a-SiO2 with an OH site density of 4.1 sites/nm², reaction Mo(CO)6 → Mo(CO)5* + CO at a full inhibitor layer of HCOOH (bound by HCOOH + OH* → CHO2* + H2O; 4.1 per nm²), supercell area of 1.45 nm²
functional: r²SCAN+rVV10
remark: an unconfirmed saddle; one patch of a glass that a learned potential made; the slab has a lower form
reacting Mo-O distance at the transition state: 2.98 Å
reacting Mo-C distance at the transition state: 3.17 Å

silicon (100) surface in the 2×1 reconstruction with one chlorine atom bonded to each dimer atom, Xe atom (no bond to the surface) of reacted XeF2 (split into Xe (with no bond to the surface) and 2 × F (on Si)), 0.85 nm⁻² coverage
functional: HSE06 ΔSCF on r²SCAN+rVV10 geometries
remark: its lab check passed, but had no case like this; other products may be lower
core-level Xe 3d5/2 binding energy (from the vacuum level of the adsorbate-free surface, calibrated to one measured line): 675.49 eV